First-principles data

1. Al2CoCu3Hf2 (P3m1): DFT-PBEsol D(E) averaged from about 0.4 eV below to about 0.4 eV above EF 0.519 states/eV per atom
2. ordered InP0.2As0.6Sb0.2 (C2), As-site Ge (site 2 of 3), 1/9 substitution: PBEsol+D3(BJ) (remark: doubtful: it includes the strain energy of another functional's geometry) ΔE_sub 1.09 eV